Simulation summary

compound & space group & method & remark & result \\
\hline
CuAm2(SO4)2(TeO3)2 & #2 & r²SCAN & - & μ_0M_s 0.43 T \\
Sc6Ge2TeS3 & #12 & r²SCAN & - & elastic constant C44 74.0 GPa; elastic constant C55 49.6 GPa; elastic constant C66 49.3 GPa; elastic constant C15 10.2 GPa; elastic constant C25 -7.7 GPa; elastic constant C35 -6.1 GPa \\
half-Heusler VCoSn & #216 & r²SCAN & - & elastic constant C11 285 GPa; elastic constant C12 102 GPa; elastic constant C44 49.5 GPa \\
C16H20Cl2NiO10 & P-1 & r2SCAN+rVV10 & - & electron density-of-states effective mass 6.5 m_0; N_C (300 K) 4.2e+20 per cm³; E(next same-spin CB) − E(lowest CB) 0.07 eV; separation between the spin-up and spin-down conduction band minima 0.15 eV; hole effective mass m_p* 5.3 m_0; valence-band density-of-states effective mass 5.6 m_0 \\
Cr2Pd9In & P4/mmm & r²SCAN & metallic, and in good metals electrons carry most of the heat & bulk modulus divided by modulus of rigidity 3.06; v_l 4.70 km/s; transverse sound velocity 2.24 km/s; average acoustic velocity 2.52 km/s; Debye temperature 304 K; theoretical minimum κ_L 0.84 W/m-K \\
YbAuBi & #186 & r2SCAN+rVV10 & - & ε_2^inter(3 eV) 24; ε_2^inter(5 eV) 7.0 \\
Ba2AmTaO6 & C2/m & r²SCAN & - & μ_0M_s 0.45 T \\
SiP4H8 & P21/c & r2SCAN+rVV10 & - & mean atomic volume 14.5 Å³/atom \\
NbRhIrZn & #119 & r²SCAN & - & Nb 4d electron count per atom (filled states) 4.2; occupied Nb 4d band center relative to the Fermi level -3.39 eV; Rh 4d electron count per atom (filled states) 8.4; occupied Rh 4d band center relative to the Fermi level -2.99 eV; Ir 5d electron count per atom (filled states) 8.1; occupied Ir 5d band center relative to the Fermi level -3.23 eV \\
Sr3Pd7Ag2 & R-3m & r²SCAN & - & average interband contribution to Im(ε) in the 800–2500 nm range 28 \\
ScTa2Ru2 & #63 & r²SCAN & - & ε_2^inter(3 eV) 25; ε_2^inter(5 eV) 15 \\
Ba2SnBiAs & #11 & r2SCAN+rVV10 & - & g(E_F) 0.079 per eV per atom \\
CsBaNpO4 & I4mm & r²SCAN & - & heat of formation -2.97 eV per atom \\
K2SrThTe4 & #10 & r2SCAN with spin–orbit coupling & - & r2SCAN-calculated gap including spin-orbit effects 1.53 eV \\
V5FeSi2 & #115 & r²SCAN & - & heat of formation -0.49 eV per atom \\
Ti2VCo3 & #164 & r²SCAN & - & log-log slope of magnetic moment versus volume 1.51; B 173 GPa \\